Computed values

Crystal; Case; Theory; Remark; Log10 of the rate constant of desorption of the gaseous product in s⁻¹ (250 °C)
a-SiO2 (4.1 Si-CH3/nm²); reaction Mo(CO)6 → Mo(CO)5* + CO, 10 Pa gas pressure, 1.45 nm² cell; transition-state theory on optB88-vdW//r²SCAN+rVV10; "not checked against measurements; may include the release of crowding strain; one patch of a glass that a learned potential made; the slab may have a lower form"; 12.2